Computed values

- O5Sn4Zn (R-3m, No. 166): PBE (remark: doubtful: it includes the strain energy of another functional's geometry) E_form -0.81 eV/atom
- Ba3O9Ti2Zr (Pmm2, No. 25): r2SCAN+rVV10 (remark: doubtful: it includes the strain energy of another functional's geometry) E_form -3.57 eV/atom
- Ag5CoF8 (R-3m, No. 166): PBE+U E_form -1.48 eV/atom
- C3Ge3Si5Zr (Pm, No. 6): PET-OMat-S (machine-learned potential) E_form 0.22 eV/atom
- AlInN2Sn4 (P-6m2, No. 187): PW91 (remark: doubtful: it includes the strain energy of another functional's geometry) E_form 0.34 eV/atom
- In3AlP4 (R3m): PBE E_form -0.32 eV/atom
- CGeSn2 (P3m1, No. 156): vdW-DF E_form 0.63 eV/atom
- Ga2NP (Ima2, No. 46), Ima2 ordering: PBEsol E_form -0.25 eV/atom
- CdF2 (P42/mnm, No. 136): PET-MAD-S 1.6 (machine-learned potential) E_form -2.47 eV/atom [measured: CdF2 (Fm-3m): formation enthalpy -700.4 kJ/mol (298 K, fluorine bomb calorimetry)]
- ZnBiS (Pnma): PBEsol E_form -0.22 eV/atom
- Fe8Co7Ni (P4/mmm): MACE-MPA-0 (machine-learned potential) E_form -0.04 eV/atom
- Ag5PdSn2 (Pmm2, No. 25): revPBE (remark: doubtful: it includes the strain energy of another functional's geometry) E_form -0.09 eV/atom